{"compound": "Mg3VO4", "space_group": "P2/c", "method": "DFT-HSE06", "E_form [eV per atom]": -2.72}
{"compound": "tetragonal Rh3Pt5Zn4", "space_group": "P4/mmm, no. 123", "method": "DFT-r2SCAN", "E_form [eV per atom]": -0.41}
{"compound": "orthorhombic FrNdZnPo3", "space_group": "Cmcm, no. 63", "method": "r2SCAN+rVV10", "E_form [eV per atom]": -1.05}
{"compound": "orthorhombic Nb4S5", "space_group": "Cmc2_1, no. 36", "method": "r2SCAN+rVV10", "E_form [eV per atom]": -1.18}
{"compound": "Mn2CuGa", "space_group": "I4/mmm", "method": "DFT-r2SCAN", "E_form [eV per atom]": -0.14}
{"compound": "Fe2SbTe", "space_group": "P-6m2", "method": "DFT-r2SCAN", "E_form [eV per atom]": 0.10}
{"compound": "CuMnSiO4", "space_group": "Pnma", "method": "r2SCAN+U", "E_form [eV per atom]": -2.13}
{"compound": "AlTe", "space_group": "R3m", "method": "DFT-r2SCAN", "E_form [eV per atom]": -0.47}
{"compound": "hexagonal TaCo3Ru4", "space_group": "P-6m2, no. 187", "method": "DFT-r2SCAN", "E_form [eV per atom]": 0.04}
{"compound": "monoclinic La2Ni2Se5", "space_group": "C2, no. 5", "method": "r2SCAN+rVV10", "E_form [eV per atom]": -1.33}
{"compound": "monoclinic V2O3 (vanadium trioxide)", "space_group": "C2/c, no. 15", "method": "r2SCANh", "E_form [eV per atom]": -2.84, "experiment": "V2O3 (R-3c): formation enthalpy -296 kcal/mol (298 K)"}
{"compound": "monoclinic Al2RhO5", "space_group": "C2/c, no. 15", "method": "DFT-r2SCAN", "E_form [eV per atom]": -2.41}
{"compound": "tetragonal Cu2SnO4", "space_group": "I4_1/amd, no. 141", "method": "DFT-HSE06", "E_form [eV per atom]": -1.01}
{"compound": "orthorhombic Mg4Mn3Ga3", "space_group": "Pmna, no. 53", "method": "DFT-r2SCAN", "E_form [eV per atom]": -0.17}
{"compound": "Cu3NiO4", "space_group": "Pmma", "method": "r2SCAN+U", "E_form [eV per atom]": -0.88}
{"compound": "CaGa2WTe6", "space_group": "P1", "method": "DFT-r2SCAN", "E_form [eV per atom]": -0.53}